Calculated properties

compound & space group & case & functional & remark & result \\
\hline
LuPdAl & P-62m & - & r²SCAN & not checked against measurements; the lattice has imaginary phonons at 295 K in one or more functionals & areal ballistic conductance for transport normal to the (0001) plane 0.741 ×10¹⁵ S/m²; areal ballistic conductance for transport normal to the (10-10) plane 0.436 ×10¹⁵ S/m²; areal ballistic conductance for transport normal to the (11-20) plane 0.443 ×10¹⁵ S/m²; areal ballistic conductance for transport normal to the (10-11) plane 0.737 ×10¹⁵ S/m²; mean ballistic G/A, averaged over all planes 0.606 ×10¹⁵ S/m² \\
one Ca atom on free-standing graphene with a six-atom hole (one ring) whose 6 rim atoms are replaced by N & - & - & rev-vdW-DF2 on r2SCAN+rVV10 geometries & the same calculation in r2SCAN+rVV10 missed its lab check & binding energy at the most stable site, relative to the free atom (positive = bound) 7.04 eV; energy change from an adatom on the pristine sheet to the most stable site -6.13 eV \\
reaction Ta(CH3O)5(g) + 3 Al(CH3)3(g) → Al3Ta(s) + 3/2 CH3OH(g) + 7/2 CO(g) + 9 CH4(g) & - & - & ωB97M-V with measured sublimation enthalpies and rev-vdW-DF2's formation energy of the solid & this method missed its lab check & ΔH_298K for the reaction 1.00 eV \\
a-InGaZnO (In:Ga:Zn = 3:1:2) & - & O atom (bonded to 2 In and 1 Ga; 3.38 Å from the defect) at interstitial H (charge -1; as a hydroxyl; nearest metals Zn at 2.5 Å, Ga at 2.9 Å, In at 2.9 Å, Ga at 2.9 Å and In at 3.0 Å) & LAK on r2SCAN geometries & such values missed their lab check; a learned potential made the glass; it may ionize in a larger cell; metals trap two of the electrons, and in HSE06 such forms are almost never as stable as charge +1 & ¹⁷O quadrupolar coupling constant C_Q 5.31 MHz \\
an O vacancy in amorphous In-Zn oxide (In:Zn = 1:5) & - & 150-atom sample no. 1, Fermi level at the conduction band minimum, against ½O2 & r²SCAN & a learned potential made the glass; not checked against measurements & min. E$_{f}$ over sites (charge state 0) 2.46 eV \\
hydroxylated (-111) surface of monoclinic ZrO$_{2}$ with 4.5 bridging OH groups per nm² & - & N atom (in C9H24N3Zr; bonded to 2 C and Zr) of the adsorbed product of the step O-H* + Zr(NEtMe)4 → O-Zr(NEtMe)3* + HNEtMe, 0.75 nm⁻² coverage & PBEsol ΔSCF on r2SCAN+rVV10 geometries & not checked against measurements; the product may have lower forms & ΔE$_{B}$(N 1s) relative to N bound to 2 C and Zr in TEMAZr vapor -0.55 eV \\
SiO$_{2}$ layer on the (110) surface of silicon & - & Si atom (bonded to 3 O at 1.63 to 1.64 Å and 1 Si at 2.55 Å; 1.4 Å from the defect's centre; 4.5 Å into the amorphous SiO2 from the interface) at an O vacancy (charge 0; 5.5 Å into the amorphous SiO2 from the interface) in a stack & r2SCAN ΔSCF on HSE06 geometries & atoms' shifts narrowly missed their lab check; one small model of the interface; the frozen core made Si's shifts 12% too large in test molecules & Si 2p core-level shift relative to the same atom in the defect-free structure -0.62 eV \\
gas-phase reaction Pd(PF3)4 → Pd(PF3)3 + PF3 & - & - & r2SCAN-D4//PBE0-D3(BJ) & not checked against measurements & BDE at 298 K 97.1 kJ mol⁻¹ \\
second intermediate in the aqueous cleavage of the Si-Si bond of Si(SiH3)(CH3)(OH)-SiH3 (a cluster model of silicon with carbon) by OH⁻ & - & 3 further explicit waters, etchant at 1 mol/L, associative path; at this point: with the bond broken and a new group on the center & ωB97M-V/SMD//B3LYP-D4 & - & central Si atomic charge (IAO) 1.40 e; IAO partial charge of the leaving silicon atom -0.27 e \\
amorphous SiO2 with 4.1 OH per nm² & - & reaction O-H* + Ru(EtCp)(dmpd) → O-Ru(EtCp)* + Hdmpd (Ru(EtCp)(dmpd) = (2,4-dimethylpentadienyl)(ethylcyclopentadienyl)ruthenium) at a full inhibitor layer of bis(dimethylamino)dimethylsilane (bound by SiMe2(NMe2)2 + H* → SiC4H12N* + C2H7N; 2.1 per nm²), 1.45 nm² cell, gas at 10 Pa & transition-state theory on HSE06-D3(BJ)//r2SCAN+rVV10 & not checked against measurements; one patch of a glass that a learned potential made; the slab has a lower form; with estimated vibrations & activation energy of the reaction from the adsorbed state, from the local Arrhenius slope at 250 °C 1.32 eV; log10 of the first-order rate constant for reaction of the adsorbed species, in s⁻¹, at 250 °C 0.7; log k$_{b}$ (base 10, backward reaction, s⁻¹) at 250 °C 12.7; Arrhenius activation energy for desorption of the gaseous product at 250 °C 1.13 eV; log10(k$_{des}$/s⁻¹) of the gaseous product at 250 °C 8.8; log10 of the reactive uptake coefficient at 250 °C -14.9 \\
H interstitial near the amorphous HfO$_{2}$/amorphous SiO$_{2}$ interface & - & 2.5 Å from interface 2 in a-SiO$_{2}$, bonded to 1 O for q = +1 and to 1 Si for q = -1 & TASK & one site in one model; includes a wider rearrangement of the stack; not converged with the cell's size; the same calculation in HSE06 missed its lab check & E(+1/-1) − E$_{V}$, with E$_{V}$ of amorphous HfO$_{2}$ 2.90 eV \\
decomposition of adsorbed SiN(C(CH$_{3}$)(NCH$_{3}$))(CH$_{3}$) to adsorbed Me-amd and an adsorbed silicon atom on Ni(111) & - & Me-amd: N,N'-dimethylacetamidinate & harmonic transition-state theory on optB88-vdW//rev-vdW-DF2 & the same calculation in rev-vdW-DF2 missed its lab check on barriers & 200 °C forward rate constant, log10(k/s⁻¹) 9.2; 300 °C forward rate constant, log10(k/s⁻¹) 9.7; 400 °C forward rate constant, log10(k/s⁻¹) 10.1; base-10 logarithm of the per-site reverse rate constant in s⁻¹ at 300 °C and unit coverages 10.6 \\
non-polar orthorhombic (Pbcn) Hf0.5Zr0.5O2 with Ti on 18.8% of the cation sites & - & stress-free, one quasi-random Hf13Zr13Ti6O64 cell & r²SCAN & not checked against measurements & ΔE relative to the polar Pca2_1 phase -9.5 meV per formula unit \\
bilayer-stepped 4H-SiC(0001), otherwise H-saturated & - & reaction CH3* + H* → CH2* + H2(g) (elimination from an adsorbed fragment; the group's H leaves with the other site's H, and its C atom bonds to that site) at an atom of a step's edge and a top atom bonded to it (C-CH3 and Si-H), A = 2.62 nm² per surface cell & HSE06-D3(BJ)//r2SCAN+rVV10 & not checked against measurements & reaction energy to the separated products 2.44 eV; E$_{rxn}$, adsorbed final state, no desorption 2.38 eV; energy cost of desorbing the gaseous product from the surface 0.06 eV \\
rutile TiO$_{2}$ supercell (8 formula units) containing 1 oxygen vacancy and 2 Al substituting for Ti & - & most stable candidate in the search, -1% biaxially strained (001) layer with Cm symmetry, rutile prototype axes with b ≥ a & PBEsol on r2SCAN+rVV10 geometries & this method missed its lab check & a-axis high-frequency permittivity ε$_{∞}$ 5.66; b-axis optical permittivity 5.66; optical permittivity ε$_{∞}$ along c 6.53 \\
homogeneous gas-phase silylation step Rh(CH$_{2}$CHCH$_{2}$)$_{3}$ + SiH$_{4}$ → Rh(CH$_{2}$CHCH$_{2}$)$_{2}$(SiH$_{3}$) + CH$_{3}$CHCH$_{2}$ & - & - & ωB97X-D3(BJ) & - & entropy of reaction at 298 K and 1 bar 41.8 J/(mol K); ΣZPE(products) − ΣZPE(reactants) 6.7 kJ mol⁻¹ \\